Computed values

tetragonal La2Ni2O5 (P4/mmm) by r2SCAN+U -> enthalpy of formation -2.51 eV per atom